Computed values

Ag1 Co1 Sn4 (space group P4/mmm, tetragonal), using the CoCuSn4 cell parameters
functional: GGA-PBEsol
mean density of states in a window of roughly ±0.2 eV centred on E_F: 0.421 states/eV per atom

Pd2Ag3 (space group C2/m)
functional: rVV10
mean density of states in a window of roughly ±0.2 eV centred on E_F: 0.307 states/eV per atom

In1 Sc2 Zn1 (space group Cmcm, orthorhombic)
functional: optB88-vdW
remark: doubtful: the cells may differ in a second way, such as a distortion that only some of them made, so their differences needn't come from the stated change
mean density of states in a window of roughly ±0.2 eV centred on E_F: 0.840 states/eV per atom

Pt2 Sc1 Zn3 (space group P6/mmm, hexagonal), (0001) biaxial strain, ε = +0.5%
functional: WC
mean density of states in a window of roughly ±0.2 eV centred on E_F: 0.553 states/eV per atom

Al1 Ga1 Ni1 Zn1 (space group P4mm, tetragonal)
functional: GGA-PBEsol
mean density of states in a window of roughly ±0.2 eV centred on E_F: 0.314 states/eV per atom
Fermi-surface average of v_F: 7.288 10⁵ m/s
second-order elastic constant C11: 120.6 GPa
second-order elastic constant C12: 123.4 GPa
second-order elastic constant C13: 94.79 GPa
second-order elastic constant C33: 219.4 GPa

Ag2 Au1 (space group I4/mmm, tetragonal), (001) biaxial strain, ε = +2%
functional: HLE17
mean density of states in a window of roughly ±0.2 eV centred on E_F: 0.236 states/eV per atom
Fermi-surface average of v_F: 12.73 10⁵ m/s

Nb3 Sn2 V1 (space group Amm2, orthorhombic), using the HfNb3Sn2 cell parameters
functional: LAK
mean density of states in a window of roughly ±0.2 eV centred on E_F: 0.451 states/eV per atom

Al4 As1 Bi2 Sb1 (space group P2/m, monoclinic)
functional: LDA
mean density of states in a window of roughly ±0.2 eV centred on E_F: 0.440 states/eV per atom

Hg1 W8 (space group I4/mmm, tetragonal), uniaxial ε_[001] = +3.6%, ε_⊥ = 0
functional: GGA-PBEsol
mean density of states in a window of roughly ±0.2 eV centred on E_F: 0.777 states/eV per atom
strain energy: 27.61 meV atom⁻¹
uniaxial stress (+ tensile, − compressive): 14.71 GPa

RuAl (ruthenium monoaluminide) (space group P4/mmm, tetragonal)
functional: HSE03
mean density of states in a window of roughly ±0.2 eV centred on E_F: 0.664 states/eV per atom
Fermi-surface average of v_F: 6.294 10⁵ m/s

Mg1 N1 Y3 (space group Pm-3m, cubic), (001) biaxial strain, ε = +1.5%
functional: SCAN
remark: doubtful: the average over energy may be far from the value at the Fermi level itself, and can even change the other way
mean density of states in a window of roughly ±0.2 eV centred on E_F: 0.922 states/eV per atom

tetragonal germanium monophosphide
functional: r2SCAN+D3(BJ)
mean density of states in a window of roughly ±0.2 eV centred on E_F: 0.188 states/eV per atom
Fermi-surface average of v_F: 15.75 10⁵ m/s
relative total energy (P-3m1 phase taken as zero): 43.06 meV atom⁻¹